First-principles data

optB88-vdW//rev-vdW-DF2 run on reaction CHC* → CH* + C* on Co/Si-terminated CoSi(100) precovered with 12.8 Si per nm², 1.17 nm² cell (remark: the same calculation in rev-vdW-DF2 missed its lab check on clean surfaces' barriers; the barrier may be too high, as the path starts above the reactants' lowest state) finished: activation barrier relative to the adsorbed reactant = 1.31 eV, ΔΔE_TS (covered − clean, each vs. gas phase) = -0.19 eV
rev-vdW-DF2 run on reaction Cu(CH3N(CH3)CH2C(CH3)O)(dmap)* → Cu(dmap)* + CH3N(CH3)CH2C(CH3)O* on Al-terminated θ-CuAl2(001), dmap: 1-dimethylamino-2-propoxide (remark: this method missed its lab check; a bond is so stretched that an adsorbate may be little more than its pieces; an earlier saddle may be higher) finished: activation barrier relative to the adsorbed reactant = 0.46 eV
RPBE//rev-vdW-DF2 run on H-elimination step cyclo[CCH2CH2CHCHCH2CH2CH]* → cyclo[CCCH2CH2CHCHCH2CH2]* + H* on an Ru(0001) slab finished: activation barrier relative to the adsorbed reactant = 0.06 eV
optB88-vdW//rev-vdW-DF2 run on TiSi2(131) surface step Si2H6(ad) → SiH3SiH2(ad) + H(ad) (Strukturbericht C54, Si/Ti-terminated, cell edges a < b < c) (remark: the same calculation in rev-vdW-DF2 missed its lab check) finished: activation barrier relative to the adsorbed reactant = 0.04 eV, transition-state energy referenced to the vapor-phase reactant = -1.56 eV